Calculated properties

| crystal | space group | case | theory | result |
|---|---|---|---|---|
| YRuO₃ | Pnma | - | GGA-PBEsol | longest distance from Ru to its first shell of neighbours 2.055 Å |
| orthorhombic ruthenium diboride | - | (010) biaxial strain, ε = +0.5% | r²SCAN | longest distance from Ru to its first shell of neighbours 2.285 Å; strain normal to the (010) plane -0.298 % |
| FeRu₃Ga₁₂ | Amm2 | (001) biaxial strain, ε = +1.2% | HSE | longest distance from Ru to its first shell of neighbours 2.909 Å; strain normal to the (001) plane -0.662 % |